Calculated properties

HSE06 on r2SCAN geometries gives an O atom (bonded to 3 In and 2 Zn; 2.76 Å from the defect) at an O vacancy holding one H (charge +1; as H on metal; the missing O was bonded to 3 In; nearest metals In at 2.0 Å, In at 2.3 Å, In at 2.4 Å, In at 3.1 Å and In at 3.2 Å) in amorphous indium-zinc oxide (2:1 In:Zn) (remark: such values missed their lab check; a learned potential made the glass; the structure isn't a minimum in HSE06; the sign means little, as η is near 1) a ¹⁷O quadrupole coupling constant (C_Q) of -1.62 MHz.

HSE06 on r2SCAN geometries gives an O atom (bonded to 3 Ga; to 4 Ga without the defect; 2.64 Å from the defect) at an O vacancy holding two H (charge +2; as one H on metal and a hydroxyl; the missing O was bonded to 3 Ga; nearest metals Ga at 1.6 Å, Ga at 2.6 Å, Ga at 3.0 Å, Ga at 3.3 Å and Ga at 3.3 Å) in amorphous gallium-zinc oxide (5:1 Ga:Zn) (remark: such values missed their lab check; a learned potential made the glass) a ¹⁷O quadrupole coupling constant (C_Q) of 3.91 MHz.